Crystal  Symmetry  Case  Method  Ionisation energy [eV]
BaSnIr₂O₆ (barium tin iridium oxide)  C2/m  (001)-oriented surface  DFT-r2SCAN  1.47